Calculated properties

With r2SCAN+rVV10, we obtain for Sr2BiSnSe5 (Cmc21) a formation energy from the elements of -1.25 eV atom⁻¹.
Calculations on La4Sb3Se (P2/c) with r2SCAN+rVV10 yield a formation energy from the elements of -1.72 eV atom⁻¹.
With r2SCAN meta-GGA, we obtain for Fe<sub>4</sub>HfP<sub>12</sub> (Im-3, No. 204) a formation energy from the elements of -0.43 eV atom⁻¹.
With r2SCAN+rVV10, we obtain for Cs3 Eu1 P2 S8 (P21) a formation energy from the elements of -1.23 eV atom⁻¹.
Calculations on Co<sub>4</sub>In<sub>6</sub>Mg (I-42m, No. 121) with r2SCAN meta-GGA yield a formation energy from the elements of 0.02 eV atom⁻¹.
Calculations on Ga<sub>2</sub>Ge<sub>2</sub>Sr<sub>3</sub> (C2/m, No. 12) with r2SCAN meta-GGA yield a formation energy from the elements of -0.62 eV atom⁻¹.
With r2SCAN meta-GGA, we obtain for Sc6GeAs5 (C2/m) a formation energy from the elements of -1.43 eV atom⁻¹.
Calculations on Pr1 Se6 Sm2 Tl3 (C2/m) with r2SCAN+rVV10 yield a formation energy from the elements of -1.59 eV atom⁻¹.
Calculations on Cs2Ni3CoF12 (C2/m) with r2SCAN+U yield a formation energy from the elements of -2.43 eV atom⁻¹.
With r2SCAN+rVV10, we obtain for Ag<sub>3</sub>Bi<sub>4</sub>La<sub>3</sub> (I-43d, No. 220) a formation energy from the elements of -0.76 eV atom⁻¹.
With r2SCAN+rVV10, we obtain for HfS<sub>3</sub>Sr (C2/m, No. 12) a formation energy from the elements of -2.03 eV atom⁻¹.
With r2SCAN meta-GGA, we obtain for InRh<sub>2</sub>Te (P2<sub>1</sub>/c, No. 14) a formation energy from the elements of -0.41 eV atom⁻¹.
Calculations on Hf2V3Fe (P63/mmc) with r2SCAN meta-GGA yield a formation energy from the elements of -0.09 eV atom⁻¹.
Calculations on Ba<sub>4</sub>CaO<sub>15</sub>Zr<sub>5</sub> (I-42m, No. 121) with r2SCAN meta-GGA yield a formation energy from the elements of -3.57 eV atom⁻¹.
Calculations on Mn<sub>12</sub>P<sub>7</sub>Th<sub>2</sub> (P-6, No. 174) with r2SCAN meta-GGA yield a formation energy from the elements of -0.72 eV atom⁻¹.
With r2SCAN meta-GGA, we obtain for Mg2PdZn (Cmcm) a formation energy from the elements of -0.47 eV atom⁻¹.
Calculations on I<sub>8</sub>K<sub>2</sub>Sr<sub>3</sub> (C2/m, No. 12) with r2SCAN+rVV10 yield a formation energy from the elements of -1.84 eV atom⁻¹.
With r2SCAN+rVV10, we obtain for ThBiSb (P4/nmm) a formation energy from the elements of -0.84 eV atom⁻¹.
Calculations on BaF<sub>7</sub>Mo (P2<sub>1</sub>/c, No. 14) with r2SCAN+U yield a formation energy from the elements of -3.15 eV atom⁻¹.
With r2SCAN meta-GGA, we obtain for BiCu<sub>5</sub>Y<sub>12</sub> (Immm, No. 71) a formation energy from the elements of -0.24 eV atom⁻¹.
With r2SCAN meta-GGA, we obtain for IrSc<sub>3</sub>Te<sub>2</sub>Y<sub>3</sub> (P-62m, No. 189) a formation energy from the elements of -1.00 eV atom⁻¹.
Calculations on Ca<sub>4</sub>PdPt<sub>2</sub> (R-3m, No. 166) with r2SCAN meta-GGA yield a formation energy from the elements of -0.84 eV atom⁻¹.
With r2SCAN meta-GGA, we obtain for LaP<sub>2</sub>RhRu (I-4m2, No. 119) a formation energy from the elements of -1.19 eV atom⁻¹.
With r2SCAN meta-GGA, we obtain for Hf5MoFe4 (P4/mmm) a formation energy from the elements of -0.08 eV atom⁻¹.
Calculations on Co<sub>4</sub>Ni<sub>15</sub>V (P4/mmm, No. 123) with r2SCAN meta-GGA yield a formation energy from the elements of -0.02 eV atom⁻¹.
With r2SCAN+rVV10, we obtain for CuI<sub>6</sub>Tc (C2/m, No. 12) a formation energy from the elements of -0.15 eV atom⁻¹.
With r2SCAN meta-GGA, we obtain for CdYZn (P-62m, No. 189) a formation energy from the elements of -0.42 eV atom⁻¹.
With r2SCAN+U, we obtain for LiVF3 (R3c) a formation energy from the elements of -3.05 eV atom⁻¹.
With r2SCAN+rVV10, we obtain for Cl<sub>6</sub>Np<sub>2</sub>Rb (P-1, No. 2) a formation energy from the elements of -2.32 eV atom⁻¹.
With r2SCAN meta-GGA, we obtain for C<sub>2</sub>GeNb<sub>4</sub> (Cmcm, No. 63) a formation energy from the elements of -0.61 eV atom⁻¹.
With r2SCAN+rVV10, we obtain for C14H12Cl6Si2 (P-1) a formation energy from the elements of -0.34 eV atom⁻¹.
With r2SCAN meta-GGA, we obtain for H<sub>6</sub>IrY (R-3m, No. 166) a formation energy from the elements of -0.53 eV atom⁻¹.